First-principles data

Ga2CrNpO8 (Cmmm) was studied in r2SCAN shifted to the HSE06 gap, where its real part of the refractive index for E ∥ a at 589 nm equals 2.67, its nb(589 nm) equals 2.19 and its nc(589 nm) equals 2.49.
Within r2SCAN+U, monoclinic BaMo3(BO3)4 (C2, #5) is found to have a main component Vzz of the EFG tensor at Ba of -9.97 ×10²¹ V/m², a Ba-site field-gradient asymmetry parameter of 0.63, an absolute value of eQV_zz/h at the barium nucleus of 56.9 MHz and a highest zero-field quadrupole resonance frequency of the Ba nuclei of 30.3 MHz.
Within r2SCAN+U, cubic Mg2FeO4 (Fd-3m, #227) is found to have a main component Vzz of the EFG tensor at Mg of 0.25 ×10²¹ V/m², a Mg-site field-gradient asymmetry parameter of 0.00, an absolute value of eQV_zz/h at the magnesium nucleus of 1.21 MHz, a highest zero-field quadrupole resonance frequency of the Mg nuclei of 0.364 MHz, a main component Vzz of the EFG tensor at Fe of 0.00 ×10²¹ V/m² and a main component Vzz of the EFG tensor at O of 5.94 ×10²¹ V/m².
Within r2SCAN meta-GGA, hexagonal YCu2Al (P6_3/mmc, #194) is found to have an Y 4d PDOS at EF (states/eV/Y atom) of 1.05, a Cu 3d PDOS at EF (states/eV/Cu atom) of 0.12 and an Al 3p PDOS at EF (states/eV/Al atom) of 0.56.